Simulation summary

crystal & space group & case & functional & remark & result \\
\hline
α-cristobalite SiO2(101) surface with 4.9 single silanol groups per nm² & - & band of the torsion of OH bonded to Si (one mode per cell) at the reacting site before the step O-HfI3* + H2S → O-HfI2(SH)* + HI (earlier: HfI4 binds at O-H and loses I as HI), simulation cell of 1.6 nm² & DFT (PBEsol) & such values missed their lab check in r2SCAN+rVV10 & harmonic frequency ω 477 cm⁻¹ \\
4H-SiC & P63mc & Be on Si's site, 4H polytype, charge -2, C3v symmetry, local vibrational mode: the 3rd highest of 3, mostly of atoms other than the defect's Be, 2-fold degenerate, in a phonon gap & PBEsol at r²SCAN's lattice & its lab check passed, but had no case like this & harmonic frequency ω 662 cm⁻¹ \\
A-type lanthanum(III) oxide & - & Si substitutional on La neighboring a Sr substitutional on La, charge 0, C1 but nearly Cs symmetry, local vibrational mode: the 2nd highest of 4 & HSE06 at r²SCAN's lattice & its lab check passed, but had no case like this & harmonic frequency ω 862 cm⁻¹ \\
bare (0001)-oriented Ru & - & band of the antisymmetric In-C stretch of CH3 bonded to In (one mode per cell) at the reacting site after the step InMe3 → InMe2* + Me*, simulation cell of 1.0 nm² & rev-vdW-DF2 & such values missed their lab check in r2SCAN+rVV10; the product may have lower forms & harmonic frequency ω 445 cm⁻¹ \\
zinc-blende InP & F-43m & P on In's site next to P on In's site, charge 0, C1 symmetry, local vibrational mode: the 3rd highest of 15 found about its light atoms & PBEsol at r²SCAN's lattice & further local modes may be missing & harmonic mode frequency ω (64-site supercell, Brillouin zone sampled at one point) 357 cm⁻¹ \\
beta-gallia & C2/m & Ge substitutional on Ga neighboring interstitial O, charge +1, at a 6-fold site of Ga and a 3-fold site of O, C1 symmetry, local vibrational mode: the only one, mainly a stretch of O-O & PBEsol at r²SCAN's lattice & its lab check passed, but had no case like this & harmonic frequency ω 1021 cm⁻¹ \\
Si(100)-(2×1) surface made up of H–Si–Si–NH2 dimers with all NH2 groups on one side of the row & - & band of the rock of CH3 bonded to Si (the 3rd highest in wavenumber of 3 such; one mode per cell) at the reacting site after the step N-H* + SiMe3(NMe2) → N-SiMe3* + HNMe2, simulation cell of 1.2 nm² & r²SCAN+rVV10 & the product may have lower forms & harmonic frequency ω 662 cm⁻¹; harmonic freq. (deuterated, H → D) 498 cm⁻¹ \\
clean α-Al2O3(0001) surface & - & band of the Si-O stretch of O bonded to three Al and Si (mixed with the symmetric Al-O stretch of O bonded to three Al and Si; one mode per cell) at the reacting site after the step SiMe2(NMe2)2 → SiMe2(NMe2)* + NMe2*, simulation cell of 1.4 nm² & r²SCAN+rVV10 & such values missed their lab check in r2SCAN+rVV10; other bonds also changed, which the equation doesn't show; the product may have lower forms & harmonic frequency ω 791 cm⁻¹ \\
bare (111)-oriented Rh & - & band of the rock of CH3 bonded to two Rh (the higher in wavenumber of 2 such; one mode per cell) at the reacting site before the step Me* + H* → CH4 (earlier: CH4 dissociates at a bond to H), simulation cell of 1.0 nm² & r²SCAN+rVV10 & such values missed their lab check in r2SCAN+rVV10 & harmonic frequency ω 706 cm⁻¹; harmonic freq. (deuterated, H → D) 520 cm⁻¹ \\
wurtzite gallium(III) nitride & - & P substitutional on N neighboring a P substitutional on N, charge 0, Cs symmetry, local vibrational mode: the 3rd highest of 4, in a phonon gap & HSE06 at r²SCAN's lattice & its lab check passed, but had no case like this & harmonic frequency ω 478 cm⁻¹ \\
clean Si0.25Ge0.75(001) with the 2×1 reconstruction & - & band of the twist of SiH2 bonded to C and Si (mixed with the bend of SiH bonded to two Ge and Si; rock of CH3 bonded to Si; one mode per cell) at the reacting site after the step SiH3CH3(g) → SiH2CH3* + H* (at the two atoms of one dimer (bare Si and bare Si)), simulation cell of 2.5 nm² & r²SCAN+rVV10 & the product may have lower forms & harmonic frequency ω 611 cm⁻¹ \\
bare (10-10) surface of AlN & - & band of the symmetric N-C stretch of CH3 bonded to N (the higher in wavenumber of 2 such; 3 modes per cell) at the reacting site after the step Hf(NMe2)4 → Hf(NMe2)3* + NMe2*, simulation cell of 0.9 nm² & rev-vdW-DF2 & the product may have lower forms & harmonic vibrational frequency (intensity-weighted average) 926 cm⁻¹ \\
aminated monoclinic HfO2(001) with 3.8 bridging NH2 and 3.8 bridging OH per nm² & - & band of the antisymmetric N-H stretch of NH2 bonded to two Hf (3 modes per cell) at the reacting site before the step N-H* + HfCl4 → N-HfCl3* + HCl, simulation cell of 1.1 nm² & r²SCAN+rVV10 & such values missed their lab check in r2SCAN+rVV10 & harmonic vibrational frequency (intensity-weighted average) 3556 cm⁻¹; anharmonicity-corrected wavenumber (Morse model) 3399 cm⁻¹; harmonic freq. (deuterated, H → D) 2617 cm⁻¹ \\
bare (110)-oriented Mo & - & band of the symmetric Mo-Si stretch of SiH bonded to three Mo (one mode per cell) at the reacting site before the step Cl* + SiH3* → SiH3Cl (earlier: SiH3Cl dissociates at its bond to Cl), simulation cell of 1.1 nm² & r²SCAN+rVV10 & such values missed their lab check in r2SCAN+rVV10 & harmonic frequency ω 370 cm⁻¹ \\
Ir(111) with fcc-site O at one-quarter-monolayer coverage in a (2×2) arrangement & - & band of the Pt-C stretch of CH3 bonded to Pt (2 modes per cell) at the reacting site after the step Pt(MeCp)Me3 → C9H15Pt* + H* (Pt(MeCp)Me3 dissociates at a C-H bond of the ring's methyl), simulation cell of 1.0 nm² & rev-vdW-DF2 & such values missed their lab check in r2SCAN+rVV10; the product may have lower forms & harmonic vibrational frequency (intensity-weighted average) 554 cm⁻¹ \\
dimerized Ge(100) slab (2×1 reconstruction, one terminal H per dimer atom) & - & band of the rock of CH3 bonded to C (mixed with the rock of CH2 bonded to C and N; the 2nd highest in wavenumber of 3 such; one mode per cell) at the reacting site after the step Ge-H* + Hf(NEtMe)4 → Ge-Hf(NEtMe)3* + HNEtMe, simulation cell of 1.3 nm² & r²SCAN+rVV10 & the product may have lower forms & harmonic frequency ω 791 cm⁻¹; harmonic freq. (deuterated, H → D) 586 cm⁻¹ \\